DFT results

hybrid DFT (HSE06) run on monoclinic HfO₂, niobium–fluorine complex (Nb_Hf–Fᵢ), charge -2, spin 1, about C1 symmetry, nucleus: F with 3 Hf at 2.19 to 2.40 Å and 5 O at 2.28 to 2.51 Å, part of the defect, 3.26 Å from the atom with the most spin (remark: in a test radical the isotropic part was over 25% off the all-electron value) finished: principal value of A(¹⁹F) with the smallest magnitude = -1.08 MHz, ¹⁹F principal hyperfine coupling constant (intermediate in magnitude) = -2.07 MHz, ¹⁹F principal hyperfine coupling constant (largest in magnitude) = 7.20 MHz, core-electron contribution A1c to the ¹⁹F Fermi contact term = -1.03 MHz